Relaxed structures from a DFT study of the reaction SiH4(g) → SiH3* + H* (dissociative adsorption) at the two atoms of one dimer (bare Ge and bare Ge) on clean Si(001)-2×1, with its top three layers of Ge

They can include metastable forms and reference structures, such as a clean host or a free molecule. Learned potentials proposed many of the starting structures, and made any amorphous part.

A slab (Ge48H36Si65), relaxed in r2SCAN+rVV10 with the first 64 atoms held:
149
Lattice="15.3748 0 0 0 15.3748 0 0 0 25" pbc="T T F"
H 1.922 0.789 6
H 5.766 0.789 6
H 9.609 0.789 6
H 13.453 0.789 6
H 1.922 3.055 6
H 5.766 3.055 6
H 9.609 3.055 6
H 13.453 3.055 6
H 1.922 4.633 6
H 5.766 4.633 6
H 9.609 4.633 6
H 13.453 4.633 6
H 1.922 6.899 6
H 5.766 6.899 6
H 9.609 6.899 6
H 13.453 6.899 6
H 1.922 8.476 6
H 5.766 8.476 6
H 9.609 8.476 6
H 13.453 8.476 6
H 1.922 10.742 6
H 5.766 10.742 6
H 9.609 10.742 6
H 13.453 10.742 6
H 1.922 12.32 6
H 5.766 12.32 6
H 9.609 12.32 6
H 13.453 12.32 6
H 1.922 14.586 6
H 5.766 14.586 6
H 9.609 14.586 6
H 13.453 14.586 6
Si 1.922 1.922 6.968
Si 5.766 1.922 6.968
Si 9.609 1.922 6.968
Si 13.453 1.922 6.968
Si 1.922 5.766 6.968
Si 5.766 5.766 6.968
Si 9.609 5.766 6.968
Si 13.453 5.766 6.968
Si 1.922 9.609 6.968
Si 5.766 9.609 6.968
Si 9.609 9.609 6.968
Si 13.453 9.609 6.968
Si 1.922 13.453 6.968
Si 5.766 13.453 6.968
Si 9.609 13.453 6.968
Si 13.453 13.453 6.968
Si 0 1.922 8.327
Si 3.844 1.922 8.327
Si 7.687 1.922 8.327
Si 11.531 1.922 8.327
Si 0 5.766 8.327
Si 3.844 5.766 8.327
Si 7.687 5.766 8.327
Si 11.531 5.766 8.327
Si 0 9.609 8.327
Si 3.844 9.609 8.327
Si 7.687 9.609 8.327
Si 11.531 9.609 8.327
Si 0 13.453 8.327
Si 3.844 13.453 8.327
Si 7.687 13.453 8.327
Si 11.531 13.453 8.327
Si 3.861 0 9.681
Si 7.647 0 9.691
Si 11.547 0 9.681
Si 15.333 0 9.691
Si 3.885 3.844 9.69
Si 7.668 3.842 9.678
Si 11.57 3.844 9.691
Si 15.357 3.844 9.681
Si 3.86 7.687 9.681
Si 7.646 7.688 9.688
Si 11.547 7.687 9.68
Si 15.334 7.688 9.69
Si 3.887 11.531 9.69
Si 7.671 11.532 9.679
Si 11.571 11.531 9.691
Si 15.358 11.532 9.68
Si 1.913 0.001 10.965
Si 9.601 -0.001 10.969
Si 1.931 3.846 10.965
Si 9.612 3.842 10.963
Si 1.912 7.687 10.966
Si 9.599 7.686 10.962
Si 1.932 11.534 10.964
Si 9.615 11.53 10.967
Si 5.745 -0.001 11.109
Si 13.43 0 11.11
Si 5.789 3.843 11.108
Si 13.475 3.845 11.109
Si 5.745 7.687 11.107
Si 13.432 7.687 11.108
Si 5.791 11.531 11.109
Si 13.476 11.532 11.108
Ge 1.922 1.923 12.337
Ge 9.61 1.922 12.341
Ge 1.921 5.766 12.343
Ge 9.611 5.761 12.331
Ge 1.927 9.612 12.337
Ge 9.615 9.608 12.336
Ge 1.923 13.454 12.34
Ge 9.611 13.451 12.343
Ge 5.767 1.921 12.545
Ge 13.452 1.923 12.546
Ge 5.774 5.766 12.542
Ge 13.453 5.766 12.546
Ge 5.778 9.608 12.545
Ge 13.456 9.609 12.544
Ge 5.77 13.452 12.546
Ge 13.453 13.453 12.546
Ge 3.785 2.062 13.95
Ge 3.792 5.626 13.949
Ge 11.456 5.625 13.926
Ge 7.754 5.915 13.949
Ge 0.064 9.474 13.949
Ge 3.793 9.754 13.946
Ge 11.464 9.751 13.933
Ge 0.061 1.784 13.951
Ge 7.747 1.78 13.954
Ge 11.472 2.06 13.956
Ge 0.058 5.904 13.958
Ge 7.758 9.458 13.955
Ge 3.788 13.316 13.952
Ge 11.474 13.313 13.957
Ge 0.06 13.592 13.953
Ge 7.751 13.585 13.957
Ge 2.865 0.002 14.774
Ge 10.552 -0.001 14.779
Ge 0.983 3.844 14.776
Ge 8.663 3.846 14.766
Ge 2.877 7.691 14.764
Ge 10.603 7.687 14.85
Ge 0.984 11.533 14.775
Ge 8.675 11.523 14.774
Ge 0.505 0.002 15.641
Ge 3.344 3.845 15.639
Ge 11.021 3.855 15.627
Ge 0.525 7.694 15.631
Ge 3.345 11.532 15.639
Ge 11.037 11.518 15.635
Ge 8.191 15.372 15.642
Ge 8.191 7.683 15.658
H 11.486 7.799 16.647
H 13.232 6.167 17.053
Si 12.397 7.194 17.707
H 13.199 8.318 18.234
H 11.508 6.615 18.737

A slab (Ge48H36Si65), relaxed in r2SCAN+rVV10 with the first 64 atoms held:
149
Lattice="15.3748 0 0 0 15.3748 0 0 0 25" pbc="T T F"
H 1.922 0.789 6
H 5.766 0.789 6
H 9.609 0.789 6
H 13.453 0.789 6
H 1.922 3.055 6
H 5.766 3.055 6
H 9.609 3.055 6
H 13.453 3.055 6
H 1.922 4.633 6
H 5.766 4.633 6
H 9.609 4.633 6
H 13.453 4.633 6
H 1.922 6.899 6
H 5.766 6.899 6
H 9.609 6.899 6
H 13.453 6.899 6
H 1.922 8.476 6
H 5.766 8.476 6
H 9.609 8.476 6
H 13.453 8.476 6
H 1.922 10.742 6
H 5.766 10.742 6
H 9.609 10.742 6
H 13.453 10.742 6
H 1.922 12.32 6
H 5.766 12.32 6
H 9.609 12.32 6
H 13.453 12.32 6
H 1.922 14.586 6
H 5.766 14.586 6
H 9.609 14.586 6
H 13.453 14.586 6
Si 1.922 1.922 6.968
Si 5.766 1.922 6.968
Si 9.609 1.922 6.968
Si 13.453 1.922 6.968
Si 1.922 5.766 6.968
Si 5.766 5.766 6.968
Si 9.609 5.766 6.968
Si 13.453 5.766 6.968
Si 1.922 9.609 6.968
Si 5.766 9.609 6.968
Si 9.609 9.609 6.968
Si 13.453 9.609 6.968
Si 1.922 13.453 6.968
Si 5.766 13.453 6.968
Si 9.609 13.453 6.968
Si 13.453 13.453 6.968
Si 0 1.922 8.327
Si 3.844 1.922 8.327
Si 7.687 1.922 8.327
Si 11.531 1.922 8.327
Si 0 5.766 8.327
Si 3.844 5.766 8.327
Si 7.687 5.766 8.327
Si 11.531 5.766 8.327
Si 0 9.609 8.327
Si 3.844 9.609 8.327
Si 7.687 9.609 8.327
Si 11.531 9.609 8.327
Si 0 13.453 8.327
Si 3.844 13.453 8.327
Si 7.687 13.453 8.327
Si 11.531 13.453 8.327
Si 3.862 0 9.681
Si 7.647 0 9.691
Si 11.547 0 9.681
Si 15.333 0 9.69
Si 3.886 3.844 9.691
Si 7.669 3.842 9.678
Si 11.572 3.844 9.691
Si 15.359 3.844 9.681
Si 3.86 7.687 9.681
Si 7.646 7.688 9.688
Si 11.548 7.687 9.68
Si 15.333 7.688 9.69
Si 3.886 11.531 9.691
Si 7.669 11.533 9.678
Si 11.572 11.531 9.691
Si 15.359 11.531 9.681
Si 1.913 0 10.965
Si 9.601 -0.001 10.969
Si 1.932 3.845 10.966
Si 9.614 3.843 10.963
Si 1.912 7.687 10.966
Si 9.598 7.687 10.963
Si 1.932 11.53 10.966
Si 9.614 11.532 10.963
Si 5.745 0 11.11
Si 13.43 0 11.109
Si 5.79 3.844 11.109
Si 13.476 3.845 11.108
Si 5.744 7.688 11.107
Si 13.431 7.687 11.108
Si 5.79 11.531 11.109
Si 13.476 11.53 11.108
Ge 1.924 1.922 12.338
Ge 9.612 1.924 12.341
Ge 1.926 5.766 12.342
Ge 9.613 5.762 12.332
Ge 1.926 9.609 12.341
Ge 9.613 9.612 12.331
Ge 1.924 13.452 12.339
Ge 9.612 13.45 12.342
Ge 5.77 1.922 12.547
Ge 13.455 1.923 12.546
Ge 5.774 5.767 12.544
Ge 13.455 5.765 12.545
Ge 5.773 9.608 12.546
Ge 13.455 9.609 12.546
Ge 5.77 13.453 12.546
Ge 13.454 13.452 12.544
Ge 11.46 5.621 13.928
Ge 7.758 9.462 13.95
Ge 11.459 9.756 13.929
Ge 0.062 1.781 13.951
Ge 7.753 1.784 13.957
Ge 3.787 2.064 13.952
Ge 11.474 2.063 13.955
Ge 3.791 5.631 13.953
Ge 0.061 5.903 13.953
Ge 7.757 5.911 13.951
Ge 0.062 9.467 13.953
Ge 3.79 9.75 13.953
Ge 3.787 13.316 13.952
Ge 11.475 13.315 13.956
Ge 0.061 13.589 13.951
Ge 7.751 13.588 13.958
Ge 2.865 0.002 14.772
Ge 10.553 0.001 14.777
Ge 0.984 3.842 14.773
Ge 8.673 3.847 14.775
Ge 2.869 7.69 14.779
Ge 10.609 7.689 14.845
Ge 0.982 11.529 14.774
Ge 8.673 11.525 14.775
Ge 8.194 -0.001 15.642
Ge 3.344 3.847 15.639
Ge 11.036 3.855 15.633
Ge 0.506 7.685 15.64
Ge 8.193 7.687 15.646
Ge 3.342 11.533 15.64
Ge 11.037 11.522 15.634
Ge 0.505 15.373 15.639
H 11.687 7.686 16.528
Si 11.243 7.662 17.988
H 10.439 6.44 18.191
H 10.466 8.892 18.236
H 12.501 7.633 18.768

A slab (Ge48H36Si65), relaxed in r2SCAN+rVV10 with the first 64 atoms held:
149
Lattice="15.3748 0 0 0 15.3748 0 0 0 25" pbc="T T F"
H 1.922 0.789 6
H 5.766 0.789 6
H 9.609 0.789 6
H 13.453 0.789 6
H 1.922 3.055 6
H 5.766 3.055 6
H 9.609 3.055 6
H 13.453 3.055 6
H 1.922 4.633 6
H 5.766 4.633 6
H 9.609 4.633 6
H 13.453 4.633 6
H 1.922 6.899 6
H 5.766 6.899 6
H 9.609 6.899 6
H 13.453 6.899 6
H 1.922 8.476 6
H 5.766 8.476 6
H 9.609 8.476 6
H 13.453 8.476 6
H 1.922 10.742 6
H 5.766 10.742 6
H 9.609 10.742 6
H 13.453 10.742 6
H 1.922 12.32 6
H 5.766 12.32 6
H 9.609 12.32 6
H 13.453 12.32 6
H 1.922 14.586 6
H 5.766 14.586 6
H 9.609 14.586 6
H 13.453 14.586 6
Si 1.922 1.922 6.968
Si 5.766 1.922 6.968
Si 9.609 1.922 6.968
Si 13.453 1.922 6.968
Si 1.922 5.766 6.968
Si 5.766 5.766 6.968
Si 9.609 5.766 6.968
Si 13.453 5.766 6.968
Si 1.922 9.609 6.968
Si 5.766 9.609 6.968
Si 9.609 9.609 6.968
Si 13.453 9.609 6.968
Si 1.922 13.453 6.968
Si 5.766 13.453 6.968
Si 9.609 13.453 6.968
Si 13.453 13.453 6.968
Si 0 1.922 8.327
Si 3.844 1.922 8.327
Si 7.687 1.922 8.327
Si 11.531 1.922 8.327
Si 0 5.766 8.327
Si 3.844 5.766 8.327
Si 7.687 5.766 8.327
Si 11.531 5.766 8.327
Si 0 9.609 8.327
Si 3.844 9.609 8.327
Si 7.687 9.609 8.327
Si 11.531 9.609 8.327
Si 0 13.453 8.327
Si 3.844 13.453 8.327
Si 7.687 13.453 8.327
Si 11.531 13.453 8.327
Si 3.864 0 9.686
Si 7.649 0 9.694
Si 11.55 0 9.684
Si 15.337 0 9.691
Si 3.879 3.843 9.69
Si 7.67 3.842 9.678
Si 11.573 3.843 9.69
Si 15.349 3.844 9.681
Si 3.857 7.687 9.681
Si 7.655 7.688 9.68
Si 11.555 7.688 9.683
Si 15.33 7.688 9.689
Si 3.878 11.531 9.69
Si 7.67 11.533 9.679
Si 11.572 11.531 9.69
Si 15.35 11.531 9.682
Si 1.915 0 10.971
Si 9.601 0 10.974
Si 1.922 3.842 10.962
Si 9.615 3.841 10.961
Si 1.91 7.687 10.965
Si 9.598 7.688 10.96
Si 1.923 11.531 10.964
Si 9.614 11.532 10.963
Si 5.75 0 11.117
Si 13.436 0 11.112
Si 5.787 3.835 11.103
Si 13.471 3.856 11.118
Si 5.757 7.687 11.091
Si 13.438 7.687 11.119
Si 5.786 11.539 11.103
Si 13.471 11.519 11.118
Ge 1.926 1.925 12.342
Ge 9.618 1.925 12.347
Ge 1.928 5.76 12.331
Ge 9.686 5.763 12.324
Ge 1.929 9.613 12.336
Ge 9.682 9.61 12.33
Ge 1.926 13.45 12.343
Ge 9.619 13.45 12.346
Ge 13.463 1.925 12.545
Ge 5.749 5.77 12.523
Ge 5.748 9.604 12.525
Ge 13.462 13.45 12.543
Ge 5.771 1.925 12.557
Ge 13.435 5.769 12.569
Ge 13.434 9.605 12.57
Ge 5.771 13.449 12.556
Ge 3.771 5.626 13.935
Ge 7.75 5.759 13.914
Ge 0.065 5.915 13.945
Ge 0.064 9.457 13.947
Ge 7.744 9.611 13.924
Ge 3.774 9.751 13.941
Ge 0.068 1.788 13.959
Ge 7.756 1.774 13.966
Ge 3.786 2.065 13.96
Ge 11.486 2.067 13.96
Ge 11.451 5.764 13.995
Ge 11.45 9.614 13.998
Ge 3.786 13.313 13.96
Ge 11.487 13.311 13.96
Ge 0.066 13.585 13.958
Ge 7.757 13.597 13.964
Ge 2.864 0.002 14.78
Ge 10.567 0.001 14.775
Ge 8.777 3.784 14.805
Ge 0.986 3.856 14.775
Ge 2.902 7.688 14.848
Ge 8.886 7.684 14.817
Ge 0.983 11.518 14.774
Ge 8.777 11.587 14.804
Ge 0.505 -0.001 15.642
Ge 3.352 3.858 15.637
Ge 11.123 3.892 15.625
Ge 11.221 7.688 15.589
Ge 3.347 11.523 15.64
Ge 11.122 11.486 15.625
Ge 8.206 15.372 15.648
Ge 0.493 7.686 15.653
H 5.874 6.564 16.569
H 3.722 7.668 16.738
H 5.747 8.993 16.808
Si 5.165 7.694 17.211
H 5.123 7.547 18.683

A slab (Ge48H36Si65), relaxed in r2SCAN+rVV10 with the first 64 atoms held:
149
Lattice="15.3748 0 0 0 15.3748 0 0 0 25" pbc="T T F"
H 1.922 0.789 6
H 5.766 0.789 6
H 9.609 0.789 6
H 13.453 0.789 6
H 1.922 3.055 6
H 5.766 3.055 6
H 9.609 3.055 6
H 13.453 3.055 6
H 1.922 4.633 6
H 5.766 4.633 6
H 9.609 4.633 6
H 13.453 4.633 6
H 1.922 6.899 6
H 5.766 6.899 6
H 9.609 6.899 6
H 13.453 6.899 6
H 1.922 8.476 6
H 5.766 8.476 6
H 9.609 8.476 6
H 13.453 8.476 6
H 1.922 10.742 6
H 5.766 10.742 6
H 9.609 10.742 6
H 13.453 10.742 6
H 1.922 12.32 6
H 5.766 12.32 6
H 9.609 12.32 6
H 13.453 12.32 6
H 1.922 14.586 6
H 5.766 14.586 6
H 9.609 14.586 6
H 13.453 14.586 6
Si 1.922 1.922 6.968
Si 5.766 1.922 6.968
Si 9.609 1.922 6.968
Si 13.453 1.922 6.968
Si 1.922 5.766 6.968
Si 5.766 5.766 6.968
Si 9.609 5.766 6.968
Si 13.453 5.766 6.968
Si 1.922 9.609 6.968
Si 5.766 9.609 6.968
Si 9.609 9.609 6.968
Si 13.453 9.609 6.968
Si 1.922 13.453 6.968
Si 5.766 13.453 6.968
Si 9.609 13.453 6.968
Si 13.453 13.453 6.968
Si 0 1.922 8.327
Si 3.844 1.922 8.327
Si 7.687 1.922 8.327
Si 11.531 1.922 8.327
Si 0 5.766 8.327
Si 3.844 5.766 8.327
Si 7.687 5.766 8.327
Si 11.531 5.766 8.327
Si 0 9.609 8.327
Si 3.844 9.609 8.327
Si 7.687 9.609 8.327
Si 11.531 9.609 8.327
Si 0 13.453 8.327
Si 3.844 13.453 8.327
Si 7.687 13.453 8.327
Si 11.531 13.453 8.327
Si 3.873 0 9.688
Si 7.657 0 9.688
Si 11.56 0 9.685
Si 15.348 0 9.685
Si 3.869 3.844 9.685
Si 7.658 3.844 9.684
Si 11.561 3.843 9.687
Si 15.343 3.842 9.685
Si 3.873 7.687 9.686
Si 7.659 7.687 9.687
Si 11.562 7.687 9.683
Si 15.347 7.687 9.681
Si 3.87 11.531 9.685
Si 7.658 11.531 9.684
Si 11.563 11.532 9.686
Si 15.343 11.533 9.685
Si 1.922 0 10.97
Si 9.61 0.001 10.966
Si 1.916 3.844 10.965
Si 9.608 3.844 10.965
Si 1.921 7.687 10.961
Si 9.612 7.688 10.964
Si 1.917 11.532 10.965
Si 9.611 11.534 10.962
Si 5.765 0 11.116
Si 13.454 -0.001 11.104
Si 5.764 3.844 11.103
Si 13.454 3.843 11.115
Si 5.767 7.686 11.112
Si 13.455 7.687 11.101
Si 5.764 11.53 11.103
Si 13.454 11.531 11.115
Ge 1.922 1.924 12.342
Ge 9.609 1.923 12.339
Ge 1.926 5.765 12.332
Ge 9.614 5.766 12.338
Ge 1.926 9.611 12.33
Ge 9.618 9.612 12.333
Ge 1.925 13.451 12.344
Ge 9.61 13.453 12.339
Ge 5.764 1.923 12.547
Ge 13.456 1.921 12.547
Ge 5.766 5.766 12.546
Ge 13.462 5.767 12.544
Ge 5.768 9.607 12.545
Ge 13.464 9.607 12.544
Ge 5.765 13.451 12.547
Ge 13.457 13.452 12.548
Ge 3.771 5.623 13.931
Ge 7.751 5.623 13.949
Ge 0.07 5.913 13.95
Ge 11.478 5.907 13.95
Ge 11.479 9.471 13.948
Ge 3.77 9.748 13.927
Ge 7.757 9.746 13.939
Ge 0.062 1.78 13.957
Ge 11.472 1.783 13.95
Ge 3.783 2.062 13.957
Ge 7.747 2.059 13.952
Ge 0.072 9.455 13.951
Ge 3.788 13.309 13.96
Ge 7.748 13.308 13.952
Ge 0.064 13.587 13.957
Ge 11.472 13.595 13.951
Ge 0.979 3.846 14.773
Ge 10.558 3.846 14.776
Ge 8.675 7.685 14.767
Ge 0.982 11.521 14.776
Ge 10.558 11.531 14.776
Ge 2.867 15.372 14.782
Ge 8.664 15.371 14.777
Ge 2.91 7.686 14.851
Ge 11.026 0.002 15.639
Ge 8.194 3.844 15.638
Ge 3.34 3.857 15.633
Ge 11.034 7.69 15.638
Ge 3.347 11.512 15.635
Ge 8.193 11.521 15.634
Ge 0.505 15.371 15.643
Ge 0.496 7.683 15.658
H 5.913 8.774 16.496
H 5.758 6.343 16.744
H 3.749 7.698 16.719
Si 5.207 7.653 17.156
H 5.198 7.806 18.629
